With r²SCAN+rVV10, we obtain for the band of the rock of CH3 bonded to Si (the lower in wavenumber of 2 such; 2 modes per cell) on amorphous SiO2 with 4.1 Si-CH3 per nm² (1.5 nm² cell) (remark: such values missed their lab check in r2SCAN+rVV10; one small patch, and a learned potential made the glass) an ω_harm (lowest mode of the band) of 703 cm^-1 and an ω_harm (highest mode of the band) of 737 cm^-1.

With r²SCAN+rVV10, we obtain for the band of the bend of SiH bonded to three Si (8 modes per cell) at the reacting site before the step Si-H* + RuCp2 → Si-Ru(C5H5)* + CpH on Si(100)-(2×1) with the dangling bond of each dimer atom saturated by H (1.2 nm² surface cell) an ω_harm (lowest mode of the band) of 609 cm^-1 and an ω_harm (highest mode of the band) of 626 cm^-1.